First-principles data

[DFT (r2SCAN)] interstitial H near the interface of a-SiO2 on a-InGaZnO4 (interface model 2), d = 0.1 Å from interface 1 into a-InGaZnO4, bonding: 1 O (q = +1), 1 In + 1 Zn (q = -1) (remark: one site in one model; shallow levels aren't counted): charge state stable throughout the band gap of amorphous InGaZnO4 = 1 e
[hybrid DFT (HSE06)] Ge on Ga's site with added H near the interface of amorphous Al2O3 on amorphous InGaZnO4, 2.2 Å into the amorphous InGaZnO4 from interface 1 (remark: one site in one model; shallow levels aren't counted): charge state stable throughout the band gap of amorphous InGaZnO4 = 2 e
[DFT (r2SCAN)] interstitial H near the interface of amorphous HfO2 on amorphous InGaZnO4, 1.9 Å into the amorphous InGaZnO4 from interface 1, bonded to 1 O at charge +1, bonded to 1 O at charge -1 (remark: one site in one model; shallow levels aren't counted; its depth differs with its charge): charge state stable throughout the band gap of amorphous InGaZnO4 = 1 e